Simulation summary

Q: What does DFT-r2SCAN give for Hf-site Sn adjacent to an O vacancy in baddeleyite-type hafnium dioxide (O site in a shell of 3 Hf, mean radius 2.08 Å, charge states 0 and -1 with net moments of 0 μB and 1 μB respectively) (remark: the host also self-traps holes; such energies were too low in their lab check)?
A: The photon energy of vertical emission on hole capture at charge -1, if radiative is 3.05 eV.

Q: What does ωB97X-D3(BJ) give for gaseous VBr3⁻ (quartet, anion of: vanadium tribromide)?
A: The zero-point energy correction is 0.061 eV.

Task: estimate the r²SCAN+rVV10//rev-vdW-DF2 result for the surface reaction SiF2N(CH3)2(a) → N(CH3)2(a) + SiF2(a) over Si-terminated IrSi(011) (axes b < a < c) (remark: the same calculation in rev-vdW-DF2 missed its lab check).
Answer: barrier height from the adsorbed reactant to the transition state 0.63 eV

Q: What does scalar-relativistic r²SCAN give for an isolated system of one neutral aluminum atom and one neutral gold atom (lowest-energy electronic solution found, classical scattering integral over the repulsive part of the pair potential, Al impact on Au at rest, energy as E_lab) (remark: not checked against measurements)?
A: The elastic stopping cross section at 114 eV is 95.9 eV Å², the elastic stopping cross section at 341 eV is 178 eV Å², the elastic stopping cross section at 1137 eV is 308 eV Å² and the elastic stopping cross section at 3411 eV is 466 eV Å².

Task: estimate the r²SCAN+rVV10 result for SiHMe3 adsorbed on Si(100)-(2×1), with one F on each dimer atom (coverage 0.85 per nm², intact) (remark: at best metastable, as a reacted form is lower in r2SCAN+rVV10).
Answer: E_def,surf 0.04 eV, deformation energy of the adsorbate 0.01 eV, interaction energy of the deformed adsorbate and surface -0.49 eV and Ec^nl contribution to E_ads -0.25 eV

Task: estimate the r²SCAN-D4//ωB97X-D3(BJ) result for the gas-phase ion-pair formation e⁻ + CFCl2Br → CCl2Br⁺ + F⁻ + e⁻ (remark: not checked against measurements).
Answer: Eth (thermochemical, 0 K) 9.00 eV

Q: What does DFT-r2SCAN give for an O atom (bonded to 1 In and 3 Ga; 3.98 Å from the defect) at an O vacancy (charge 0; the missing O was bonded to 2 In and 1 Ga; nearest metals In at 1.5 Å, In at 1.8 Å, Ga at 1.9 Å, Ga at 3.5 Å and In at 3.6 Å) in amorphous InGaO_x (In/Ga = 2/1) (remark: such values missed their lab check; a learned potential made the glass)?
A: The C_Q(¹⁷O) is 2.43 MHz and the quadrupolar asymmetry parameter ηQ is 0.89.

Q: What does r²SCAN with HSE06 band edges + a polaron self-interaction correction give for Y-site Mg in Y3Al5O12 garnet (remark: a charge may not be stable; the host's gap may be too narrow; the carriers probably lie mostly on the host's atoms; this method missed its lab check)?
A: The acceptor ionization energy (-1/0) is 1.62 eV and the acceptor level (-1/0) below Ec is 4.63 eV.

Task: estimate the r²SCAN+rVV10 result for the reaction [C5H4N]* + Ru(EtCp)2 → EtCp* + [C5H4N]Ru(EtCp)* (Ru(EtCp)2 = bis(ethylcyclopentadienyl)ruthenium) at a full inhibitor layer of pyridine (bound by pyridine → C5H4N* + ½ H2; 4.7 per nm²) on bare W(110) (1.48 nm² cell) (remark: not checked against measurements; from a constrained structure, not a true saddle).
Answer: ETS relative to the separated reactants 5.10 eV and activation barrier from the adsorbed state 5.86 eV

Task: estimate the DFT-r2SCAN result for an O atom (bonded to 4 In; 3.47 Å from the defect) at an O vacancy (charge 0; the missing O was bonded to 2 In and 2 Ga; nearest metals Ga at 1.8 Å, In at 1.9 Å, Ga at 2.2 Å, In at 2.7 Å and Ga at 3.3 Å) in amorphous InGaO_x (In/Ga = 3/1) (remark: such values missed their lab check; a learned potential made the glass; it may ionize in a larger cell; the sign means little, as η is near 1).
Answer: C_Q(¹⁷O) 1.25 MHz and quadrupolar asymmetry parameter ηQ 0.92

Q: What does scalar-relativistic r²SCAN give for an isolated system of one neutral cobalt atom and one neutral barium atom (lowest-energy state found, separate α and β spatial orbitals)?
A: The total spin squared ⟨S²⟩ at an interatomic distance of 0.3 Å is 3.76, the total spin squared ⟨S²⟩ at an interatomic distance of 0.35 Å is 0.75, the total spin squared ⟨S²⟩ at an interatomic distance of 0.4 Å is 0.75, the total spin squared ⟨S²⟩ at an interatomic distance of 0.45 Å is 1.75, the total spin squared ⟨S²⟩ at an interatomic distance of 0.5 Å is 3.76 and the total spin squared ⟨S²⟩ at an interatomic distance of 0.6 Å is 0.75.

Q: What does DD-PBE0 on HSE06 geometries give for W at an interstitial site in 4H-carborundum (4H polytype, charge +3, spin 1/2, about Cs symmetry, nucleus: C with 4 Si at 1.89 to 2.04 Å and 1 W at 2.17 Å, 2.17 Å from the atom with the most spin, mean of 2 alike)?
A: The isotropic HFCC for ¹³C is 1.14 MHz, the anisotropic ¹³C HFC A_aniso (A∥ = A_iso + 2A_aniso) is 5.48 MHz and the N↑ − N↓ in the atom's Voronoi cell is 0.057 electrons.

Task: estimate the DFT-HSE06 result for CdPdLa (P-62m) (crystal structure from r2SCAN).
Answer: (ρ₀λ)_a, constant mean free path 25.2 ×10⁻¹⁶ Ω m², ρ₀λ product along c (constant mean free path approximation) 12.2 ×10⁻¹⁶ Ω m² and ρλ product (constant mean free path, from the direction-averaged conductivity) 18.6 ×10⁻¹⁶ Ω m²

Task: estimate the r²SCAN+rVV10 result for a C atom (bonded to 3 H and N) of intact adsorbed MeNHNH2 on bare Cu(111) surface (adsorbed at a surface density of 1.14 × 10¹⁴ per cm²).
Answer: minimum C–H bond length 1.09 angstrom, distance from C to its farthest bonded H neighbor 1.10 angstrom, d(C–N) 1.46 angstrom and height above the topmost non-hydrogen atom of the adsorbate-free surface 3.2 angstrom

Task: estimate the B2GP-PLYP-D3(BJ)//ωB97X-D3(BJ) result for the gas-phase dissociative electron attachment e⁻ + ZnMeBr → ZnMe + Br⁻ (remark: not checked against measurements).
Answer: Eth (thermochemical, 0 K) 0.85 eV

Task: estimate the DFT-r2SCAN result for Al at the coincidence interface of Cu(111) with N-terminated TiN(111) (substituting for Cu 0.8 Å from the interface plane, one solute atom per 0.66 nm², matched at 4:3 surface cells, rotated by 30°, TiN strained by -2.4% and -2.4%) (remark: not checked against measurements; an idealized interface, with no sites tried inside the TiN).
Answer: segregation energy relative to a substitutional site in bulk Cu (negative = favorable segregation) -0.50 eV